* Ga2In5P5As2 (No. 8), neutral gallium-on-indium antisite defect (Ga_In) (site 3 of 5), 42-atom cell, chemical potentials of the pure elements: DFT-LDA (remark: doubtful: it includes the strain energy of another functional's geometry) ΔEf -0.1 eV
* Nb6C5N (P-31m), neutral N-on-C antisite (site 3 of 3), 36-atom cell, from the pure elements: PET-OMat-S (machine-learned potential) ΔEf -1.4 eV
* Ca-Pt-Ga compound Ca3Pt2Ga9 (No. 12), neutral calcium-on-platinum antisite defect (Ca_Pt), 28-atom cell, chemical potentials of the pure elements: rev-vdW-DF2 (remark: doubtful: it includes the strain energy of another functional's geometry) ΔEf 1.7 eV
* CsLiMgS2 (I-4m2), neutral Li vacancy, 25-atom cell, from the pure elements: r2SCAN meta-GGA ΔEf 3.8 eV
* monoclinic FeNbO4 (P2/c), neutral Nb interstitial, 24-atom cell, from the pure elements: r2SCAN meta-GGA (remark: doubtful: a label or description may not fit the structure that was computed) ΔEf -1.4 eV
* lanthanum cobalt carbide LaCoC (No. 131), neutral carbon-on-cobalt antisite defect (C_Co), 24-atom cell, chemical potentials of the pure elements: BEEF-vdW (remark: doubtful: it includes the strain energy of another functional's geometry) ΔEf 0.8 eV
* Zr-Ti-Au compound Zr3Ti3Au2 (No. 25), neutral titanium-on-zirconium antisite defect (Ti_Zr) (site 1 of 2), 32-atom cell, chemical potentials of the pure elements: vdW-DF3-opt2 (remark: doubtful: it includes the strain energy of another functional's geometry) ΔEf 0.1 eV
* SnGe5Te6 (No. 6), neutral germanium vacancy defect (Vac_Ge) (site 1 of 3), 24-atom cell, chemical potentials of the pure elements: DFT (PBEsol) (remark: doubtful) ΔEf 0.6 eV
* In3Ga3P2As4 (P1), neutral As vacancy (site 4 of 4), 24-atom cell, from the pure elements: r2SCAN+D4+SOC (remark: doubtful: it includes the strain energy of another functional's geometry) ΔEf 2.8 eV
* K-Na-Tl compound K8Na3Tl13 (No. 166), neutral potassium interstitial (K_i), 24-atom cell, chemical potentials of the pure elements: DFT-LDA (remark: doubtful: it includes the strain energy of another functional's geometry) ΔEf 0.4 eV
* KVCl6 (F-43m), neutral Cl vacancy, 32-atom cell, from the pure elements: r2SCAN meta-GGA ΔEf 0.3 eV
* HfGe2Si3N8 (No. 12), neutral germanium-on-silicon antisite defect (Ge_Si) (4-fold site), 56-atom cell, chemical potentials of the pure elements: HSE06 hybrid DFT (remark: doubtful: it includes the strain energy of another functional's geometry) ΔEf 1.9 eV